r²SCAN gives Ag₂InBSe₄ (I4̄) (at T = 300 K) a lattice heat conductivity of 0.52 W/mK, a κL (isotopically pure) of 0.53 W/mK, a lattice thermal conductivity at a grain size of 100 nm of 0.49 W/mK, a lattice contribution to the thermal diffusivity of 0.32 mm²/s, an isochoric heat capacity Cv of 1.62 MJ/(m³ K) and a Cv-weighted anharmonic phonon linewidth as % of frequency of 5.5.
r²SCAN gives CaGa₄O₇ (C2/c) (at T = 600 K) a lattice contribution to the thermal conductivity parallel to a of 3.1 W/mK, a b-axis lattice thermal conductivity of 3.1 W/mK and a phonon thermal conductivity parallel to c of 4.6 W/mK.
r²SCAN+rVV10 gives Ba₂CaIn₂P₄ (C2/m) (at T = 300 K) a lattice heat conductivity of 2.3 W/mK, a κL (isotopically pure) of 2.3 W/mK, a lattice thermal conductivity at a grain size of 100 nm of 1.7 W/mK, a lattice contribution to the thermal diffusivity of 1.6 mm²/s, an isochoric heat capacity Cv of 1.45 MJ/(m³ K) and a Cv-weighted anharmonic phonon linewidth as % of frequency of 2.3.
r²SCAN gives InZr₃F₁₅ (R3̄c) (at T = 300 K) a lattice heat conductivity of 2.6 W/mK, a κL (isotopically pure) of 2.6 W/mK, a lattice thermal conductivity at a grain size of 100 nm of 2.4 W/mK, a lattice contribution to the thermal diffusivity of 0.95 mm²/s, an isochoric heat capacity Cv of 2.77 MJ/(m³ K) and a Cv-weighted anharmonic phonon linewidth as % of frequency of 3.6.
r²SCAN+U gives Zn₂VO₄ (Imma) (at T = 300 K) a lattice contribution to the thermal conductivity parallel to a of 8.6 W/mK, a b-axis lattice thermal conductivity of 6.2 W/mK and a phonon thermal conductivity parallel to c of 5.8 W/mK.
r²SCAN+rVV10 gives CaGa2Te4 (Cccm) (at 600 K) a lattice contribution to the thermal conductivity parallel to a of 1.2 W/mK, a b-axis lattice thermal conductivity of 0.57 W/mK and a phonon thermal conductivity parallel to c of 0.58 W/mK.
r²SCAN+rVV10 predicts that Cs₃SbO₃ (P2₁3) (at T = 300 K) has a lattice heat conductivity of 0.70 W/mK, a κL (isotopically pure) of 0.70 W/mK, a lattice thermal conductivity at a grain size of 100 nm of 0.59 W/mK, a lattice contribution to the thermal diffusivity of 0.51 mm²/s, an isochoric heat capacity Cv of 1.39 MJ/(m³ K) and a Cv-weighted anharmonic phonon linewidth as % of frequency of 5.6.
r²SCAN+U predicts that Co₁₀Ge₃O₁₆ (R3̄m) (at T = 600 K) has a lattice heat conductivity of 4.9 W/mK, a κL (isotopically pure) of 4.9 W/mK, a lattice thermal conductivity at a grain size of 100 nm of 3.8 W/mK, a lattice contribution to the thermal diffusivity of 1.3 mm²/s, an isochoric heat capacity Cv of 3.77 MJ/(m³ K) and a Cv-weighted anharmonic phonon linewidth as % of frequency of 4.8.
r²SCAN gives zinc silicon arsenide (R3m) (at T = 300 K) (remark: metallic, and in good metals electrons carry most of the heat; the lattice part leaves out scattering by electrons, so may be too high) a lattice contribution to the thermal conductivity parallel to a of 19 W/mK, a b-axis lattice thermal conductivity of 19 W/mK and a phonon thermal conductivity parallel to c of 13 W/mK. As measured, ZnSiAs2 (I-42d) has a thermal conductivity of 0.14 W/(cm K), or 14 W/(m K) (300 K) and a thermal conductivity of 14 W/(m K) (298 K).
r²SCAN gives BiMgO(AsO₄) (P1̄) (at T = 300 K) a lattice heat conductivity of 4.4 W/mK, a κL (isotopically pure) of 4.4 W/mK, a lattice thermal conductivity at a grain size of 100 nm of 2.8 W/mK, a lattice contribution to the thermal diffusivity of 1.9 mm²/s, an isochoric heat capacity Cv of 2.34 MJ/(m³ K) and a Cv-weighted anharmonic phonon linewidth as % of frequency of 2.1.
r²SCAN predicts that Pr3Si2S8I (C2/c) (at 600 K) has a lattice heat conductivity of 0.65 W/mK, a κL (isotopically pure) of 0.65 W/mK, a lattice thermal conductivity at a grain size of 100 nm of 0.59 W/mK, a lattice contribution to the thermal diffusivity of 0.40 mm²/s, an isochoric heat capacity Cv of 1.63 MJ/(m³ K) and a Cv-weighted anharmonic phonon linewidth as % of frequency of 5.2.
r²SCAN+U gives TiTa2O6 (P42/mnm) (at 300 K) a lattice heat conductivity of 7.5 W/mK, a κL (isotopically pure) of 7.5 W/mK, a lattice thermal conductivity at a grain size of 100 nm of 5.3 W/mK, a lattice contribution to the thermal diffusivity of 2.7 mm²/s, an isochoric heat capacity Cv of 2.72 MJ/(m³ K) and a Cv-weighted anharmonic phonon linewidth as % of frequency of 2.2.
r²SCAN+rVV10 predicts that BaCa₂Sb₂ (P3̄m1) (at T = 600 K) has a lattice heat conductivity of 1.6 W/mK, a κL (isotopically pure) of 1.6 W/mK, a lattice thermal conductivity at a grain size of 100 nm of 1.2 W/mK, a lattice contribution to the thermal diffusivity of 1.5 mm²/s, an isochoric heat capacity Cv of 1.07 MJ/(m³ K) and a Cv-weighted anharmonic phonon linewidth as % of frequency of 2.8.
r²SCAN predicts that Mg2C3 (Pnnm) (at 300 K) has a lattice contribution to the thermal conductivity parallel to a of 33 W/mK, a b-axis lattice thermal conductivity of 24 W/mK and a phonon thermal conductivity parallel to c of 31 W/mK.
r²SCAN+rVV10 gives Sr4BiNTe (I4mm) (at 600 K) a lattice contribution to the thermal conductivity parallel to a of 1.1 W/mK, a b-axis lattice thermal conductivity of 1.1 W/mK and a phonon thermal conductivity parallel to c of 0.62 W/mK.
r²SCAN+U predicts that nickel metaphosphate (C2/c) (at T = 600 K) has a lattice contribution to the thermal conductivity parallel to a of 1.4 W/mK, a b-axis lattice thermal conductivity of 1.7 W/mK and a phonon thermal conductivity parallel to c of 1.5 W/mK.
r²SCAN predicts that ZnAlCrS₄ (Imma) (at T = 600 K) has a lattice heat conductivity of 7.4 W/mK, a κL (isotopically pure) of 7.5 W/mK, a lattice thermal conductivity at a grain size of 100 nm of 4.2 W/mK, a lattice contribution to the thermal diffusivity of 3.3 mm²/s, an isochoric heat capacity Cv of 2.23 MJ/(m³ K) and a Cv-weighted anharmonic phonon linewidth as % of frequency of 2.0.
r²SCAN predicts that AgTaWO₆ (R3) (at T = 300 K) has a lattice contribution to the thermal conductivity parallel to a of 4.6 W/mK, a b-axis lattice thermal conductivity of 4.6 W/mK and a phonon thermal conductivity parallel to c of 4.6 W/mK.
r²SCAN predicts that Mg₃₀CdZnO₃₂ (P4/mmm) (at T = 300 K) has a lattice heat conductivity of 22 W/mK, a κL (isotopically pure) of 23 W/mK, a lattice thermal conductivity at a grain size of 100 nm of 9.7 W/mK, a lattice contribution to the thermal diffusivity of 6.7 mm²/s, an isochoric heat capacity Cv of 3.28 MJ/(m³ K) and a Cv-weighted anharmonic phonon linewidth as % of frequency of 0.92.
r²SCAN+rVV10 gives Zn₂TeSe (Cm) (at T = 600 K) a lattice contribution to the thermal conductivity parallel to a of 4.5 W/mK, a b-axis lattice thermal conductivity of 5.0 W/mK and a phonon thermal conductivity parallel to c of 4.7 W/mK.
r²SCAN gives Ce3FeInS7 (P63) (at 300 K) a lattice contribution to the thermal conductivity parallel to a of 0.67 W/mK, a b-axis lattice thermal conductivity of 0.67 W/mK and a phonon thermal conductivity parallel to c of 1.3 W/mK.
r²SCAN predicts that BaZn₂O₃ (Immm) (at T = 300 K) has a lattice contribution to the thermal conductivity parallel to a of 4.3 W/mK, a b-axis lattice thermal conductivity of 4.0 W/mK and a phonon thermal conductivity parallel to c of 3.9 W/mK.
r²SCAN gives Ca3TeO6 (P21/c) (at 300 K) a lattice contribution to the thermal conductivity parallel to a of 3.2 W/mK, a b-axis lattice thermal conductivity of 3.4 W/mK and a phonon thermal conductivity parallel to c of 3.2 W/mK.
r²SCAN predicts that FePSe (P2₁/c) (at T = 300 K) has a lattice contribution to the thermal conductivity parallel to a of 28 W/mK, a b-axis lattice thermal conductivity of 32 W/mK and a phonon thermal conductivity parallel to c of 33 W/mK.
r²SCAN predicts that Zn₂SnGeP₄ (I4̄) (at T = 600 K) has a lattice contribution to the thermal conductivity parallel to a of 14 W/mK, a b-axis lattice thermal conductivity of 14 W/mK and a phonon thermal conductivity parallel to c of 14 W/mK.
r²SCAN predicts that BaCuCrSe₃ (P2₁/m) (at T = 300 K) has a lattice heat conductivity of 2.2 W/mK, a κL (isotopically pure) of 2.2 W/mK, a lattice thermal conductivity at a grain size of 100 nm of 1.5 W/mK, a lattice contribution to the thermal diffusivity of 1.3 mm²/s, an isochoric heat capacity Cv of 1.70 MJ/(m³ K) and a Cv-weighted anharmonic phonon linewidth as % of frequency of 3.2.
r²SCAN gives ZnGeN2 (P21/c) (at 600 K) a lattice heat conductivity of 17 W/mK, a κL (isotopically pure) of 17 W/mK, a lattice thermal conductivity at a grain size of 100 nm of 7.4 W/mK, a lattice contribution to the thermal diffusivity of 5.4 mm²/s, an isochoric heat capacity Cv of 3.14 MJ/(m³ K) and a Cv-weighted anharmonic phonon linewidth as % of frequency of 1.9.
r²SCAN+U+rVV10 predicts that MnBr2 (P-3m1) (at 300 K) has a lattice heat conductivity of 2.8 W/mK, a κL (isotopically pure) of 2.8 W/mK, a lattice thermal conductivity at a grain size of 100 nm of 2.2 W/mK, a lattice contribution to the thermal diffusivity of 1.9 mm²/s, an isochoric heat capacity Cv of 1.49 MJ/(m³ K) and a Cv-weighted anharmonic phonon linewidth as % of frequency of 3.5.
r²SCAN gives Nd₃GaO₆ (Cmc2₁) (at T = 300 K) a lattice heat conductivity of 4.7 W/mK, a κL (isotopically pure) of 4.7 W/mK, a lattice thermal conductivity at a grain size of 100 nm of 2.9 W/mK, a lattice contribution to the thermal diffusivity of 2.1 mm²/s, an isochoric heat capacity Cv of 2.25 MJ/(m³ K) and a Cv-weighted anharmonic phonon linewidth as % of frequency of 2.1.
r²SCAN+rVV10 gives HgCdTe₂ (Cm) (at T = 300 K) a lattice heat conductivity of 0.68 W/mK, a κL (isotopically pure) of 0.68 W/mK, a lattice thermal conductivity at a grain size of 100 nm of 0.52 W/mK, a lattice contribution to the thermal diffusivity of 0.58 mm²/s, an isochoric heat capacity Cv of 1.17 MJ/(m³ K) and a Cv-weighted anharmonic phonon linewidth as % of frequency of 6.0.
r²SCAN+U gives NiRhTeO₆ (P4₂nm) (at T = 600 K) a lattice heat conductivity of 13 W/mK, a κL (isotopically pure) of 13 W/mK, a lattice thermal conductivity at a grain size of 100 nm of 8.6 W/mK, a lattice contribution to the thermal diffusivity of 3.5 mm²/s, an isochoric heat capacity Cv of 3.55 MJ/(m³ K) and a Cv-weighted anharmonic phonon linewidth as % of frequency of 1.9.
r²SCAN gives RbY2CuS4 (Cmcm) (at 300 K) a lattice contribution to the thermal conductivity parallel to a of 4.3 W/mK, a b-axis lattice thermal conductivity of 2.4 W/mK and a phonon thermal conductivity parallel to c of 2.6 W/mK.